Calculated properties

Q: What does DFT (r2SCAN) give for a neutral Te vacancy (site 2 of 5) in a sheet of BiSb3SeTe5 (20-atom cell) (remark: doubtful)?
A: The VBM depth below vacuum is 4.52 eV.

Q: What does DFT (PBEsol) give for the (110) surface of LiTlZnSe2 (C2/m) (11.6 Å film)?
A: The VBM depth below vacuum is 5.28 eV.

Q: What does DFT (PBEsol) give for the (11-20) HfTeH2 surface (R3m) (5.3 Å slab)?
A: The VBM depth below vacuum is 4.80 eV.

Task: estimate the DFT (r2SCAN) result for the (10-10) surface of SnGe (P63mc) (3.7 Å film, hydrogen-capped).
Answer: VBM depth below vacuum 4.97 eV

Task: estimate the sX-LDA result for a S atom occupying a Se lattice site (3-fold site) in a sheet of Bi2Se2Te (25% S substitution) (remark: doubtful).
Answer: VBM depth below vacuum 5.95 eV

Q: What does DFT (r2SCAN) give for a (10-10)-cut slab of LiTl2TiCl6 (ca. 12 Å thick, in the ordered crystal's own setting)?
A: The VBM depth below vacuum is 4.64 eV.

Q: What does hybrid DFT (HSE06) give for the (010) CsI2Br surface (Pnma) (13.1 Å slab)?
A: The VBM depth below vacuum is 6.48 eV.

Task: estimate the DFT (PBEsol) result for the (100) surface of AcZnPO (P4/nmm) (18.3 Å film).
Answer: VBM depth below vacuum 3.76 eV

Q: What does hybrid DFT (HSE06) give for the (100) Cu2O surface (P43212) (3.7 Å slab) (remark: doubtful: a label or description may not fit the structure that was computed)?
A: The VBM depth below vacuum is 6.05 eV.
Measurements on Cu2O (Pn-3m) find an ionisation energy of 5.15 eV (photoemission threshold).

Q: What does hybrid DFT (HSE06) give for the (010) TlHClBr surface (Cm) (7.5 Å slab)?
A: The VBM depth below vacuum is 6.63 eV.

Task: estimate the DFT (LDA) result for the (11-20) In5N4P surface (R3m) (3.6 Å slab).
Answer: VBM depth below vacuum 5.64 eV

Task: estimate the DFT (PBEsol) result for the (100) Sc2S2Se surface (Immm) (7.4 Å slab).
Answer: VBM depth below vacuum 5.12 eV

Task: estimate the DFT (r2SCAN) result for the (100) GaAl4P4As surface (Imm2) (7.8 Å slab).
Answer: VBM depth below vacuum 5.86 eV

Task: estimate the DFT (PBEsol) result for the (100) ordered CdSe0.5Te0.5 surface (Pmn21) (8.9 Å slab).
Answer: VBM depth below vacuum 5.48 eV

Task: estimate the HSE06+D3 result for an atomically thin sheet of RhPCl2 (P3m1) (1L nanosheet) (remark: doubtful).
Answer: VBM depth below vacuum 7.81 eV

Task: estimate the hybrid DFT (HSE06) result for the (010) TiTaO4 surface (P2/c) (11.3 Å slab).
Answer: VBM depth below vacuum 5.38 eV

Task: estimate the r2SCAN+D4 result for the (100) ordered Mg0.5Cd0.5S surface (P-4m2) (10.2 Å slab).
Answer: VBM depth below vacuum 6.29 eV

Task: estimate the rSCAN result for the (010) Na3BrI2 surface (Immm) (9.4 Å slab).
Answer: VBM depth below vacuum 6.11 eV

Task: estimate the DFT (PBEsol) result for the (001) PbF3 surface (Fm-3m) (9.0 Å slab).
Answer: VBM depth below vacuum 8.31 eV

Task: estimate the DFT (r2SCAN) result for the (110) La2OSe2 surface (Cmc21) (12.0 Å slab).
Answer: VBM depth below vacuum 5.14 eV

Task: estimate the hybrid DFT (HSE06) result for the (11-20) surface of La2ZnPtO6 (R-3) (8.5 Å film).
Answer: VBM depth below vacuum 6.40 eV

Q: What does hybrid DFT (HSE06) give for the (11-20) surface of MgLa2SnO6 (R-3) (5.7 Å film)?
A: The VBM depth below vacuum is 6.65 eV.

Q: What does HSE12s give for the (10-10) Cd6S2Se3Te surface (P31m) (6.4 Å slab)?
A: The VBM depth below vacuum is 6.31 eV.

Task: estimate the hybrid DFT (HSE06) result for the (010) Li2NbO3 surface (C2/m) (4.4 Å slab).
Answer: VBM depth below vacuum 5.50 eV

Q: What does DFT (r2SCAN) give for a (100)-cut slab of K2NaNbSe4 (roughly 12 angstroms thick, using the ordered phase's crystallographic axes, outermost selenium atoms replaced by tellurium)?
A: The VBM depth below vacuum is 5.91 eV.

Task: estimate the HSE12 result for an atomically thin sheet of ThSe2Cl2 (C2/m) (3-layer).
Answer: VBM depth below vacuum 6.52 eV

Task: estimate the GAM result for the (010) surface of CaMgF4 (C2/c) (10.8 Å film).
Answer: VBM depth below vacuum 9.12 eV

Task: estimate the DFT (PBEsol) result for the (100) TbAgTe2 surface (P-421m) (13.9 Å slab) (remark: not the ground state).
Answer: VBM depth below vacuum 5.24 eV

Q: What does DFT (PBEsol) give for the (110) surface of LiTlSe2 (I-42d) (4.2 Å film)?
A: The VBM depth below vacuum is 5.82 eV.

Task: estimate the DFT (PBEsol) result for the (100) CdSnZn2Te4 surface (I-4) (16.3 Å slab).
Answer: VBM depth below vacuum 5.04 eV

Q: What does r2SCAN+rVV10 give for the (110) SrPdTe surface (I41md) (14.1 Å slab)?
A: The VBM depth below vacuum is 3.80 eV.

Q: What does TM give for a Bi atom occupying a Te lattice site in a sheet of WSTe (on 1 of 12 sublattice sites) (remark: doubtful)?
A: The VBM depth below vacuum is 4.78 eV.